First-principles data

With AM05, we obtain for TiPdIn (P-62m, No. 189) (remark: doubtful: it includes the strain energy of another functional's geometry) a formation enthalpy of -0.5 eV/atom.
With DFT (PBEsol), we obtain for hafnium incorporated on the niobium sublattice (next to 8 Nb) in Nb<sub>3</sub>Ru (Fm-3m, No. 225) (1 in 24) a substitutional energy of 0.5 eV.
With r2SCAN meta-GGA, we obtain for hafnium incorporated on the tantalum sublattice (site 1 of 2) in Ta<sub>3</sub>Nb<sub>8</sub> (C2/m, No. 12) (11.1% Hf) an electronic DOS in a window of about ±0.4 eV centered on the Fermi energy of 1.348 states/eV per atom.
Calculations on RbNaCdO<sub>2</sub> (C2/c, No. 15) with SCAN+rVV10 yield a formation enthalpy of -1.4 eV/atom.
With DFT (PBEsol), we obtain for platinum incorporated on the iron sublattice (12-fold site) in Fe<sub>5</sub>Al<sub>8</sub> (I-43m, No. 217) (1 in 10) an electronic DOS in a window of about ±0.4 eV centered on the Fermi energy of 0.525 states/eV per atom, a spin polarization near E<sub>F</sub> of -49.63 %, a net spin magnetization integrated over the cell of 12.97 μB and a largest on-site spin moment of 1.888 μB.
Calculations on a neutral missing scandium atom in BaSc<sub>2</sub>Pt<sub>2</sub> (I4/mmm, No. 139) (25-atom cell, from the pure elements) with SG4 (remark: doubtful: it includes the strain energy of another functional's geometry) yield a defect formation energy of 2.0 eV.
With DFT-LDA, we obtain for the (11-20) surface of hcp Au (P63/mmc) (7.2 Å film) (remark: doubtful: the k-mesh, or the interpolation on it, may be too coarse) a WF of 5.4 eV. When Au (Fm-3m) is measured, the work function is 5.3 eV.
Calculations on the (110) facet of HfAgCuIn (F-43m, No. 216) (6.9 Å film) with r2SCAN+SOC yield a calculated bandgap of 0.0 eV.
Calculations on a neutral O vacancy (site 1 of 9) in Al2O3 (Pm) (30-atom cell, Al-rich) with PET-OMat-S (machine-learned potential) yield a defect formation energy of 1.3 eV.
Calculations on the (100) facet of BaTiNiAs<sub>2</sub> (I-4m2, No. 119) (12.0 Å film) with vdW-DF-cx yield a largest on-site spin moment of 0.927 μB.
With r2SCAN meta-GGA, we obtain for Zn<sub>4</sub>Si<sub>3</sub>GeO<sub>12</sub> (Cm, No. 8) a crystallographic density D<sub>x</sub> of 4.039 g cm⁻³, a mean NN distance of 1.709 Å, a lattice parameter a of 13.46 Å, a b of 5.537 Å, a cell length c of 9.501 Å and a β angle of the conventional unit cell of 134.8 °.
With r2SCAN meta-GGA, we obtain for a (110) film of HfPdCu (about 7 Å thick, with Mn for the outermost Cu) an electronic DOS in a window of about ±0.2 eV centered on the Fermi energy of 0.651 states/eV per atom, a spin polarization near E<sub>F</sub> of -26.84 % and a largest on-site spin moment of 4.083 μB.